Computed values

## (101) surface of α-cristobalite SiO2 with 4.9 Q³ silanols/nm², band of the Si-O stretch of OH bonded to Si (the higher in wavenumber of 2 such; one mode per cell) at the reacting site after the step O-SiMe3* + ZrCp(NMe2)3 → O-Zr(C5H5)(NMe2)2* + SiMe3(NMe2) (earlier: SiMe3(NMe2) binds at O-H and loses NMe2 as HNMe2), 1.6 nm² cell
r²SCAN+rVV10 results
remark: not checked against measurements; the product may have lower forms
IR intensity per cell with the field normal to the surface: 59 km/mol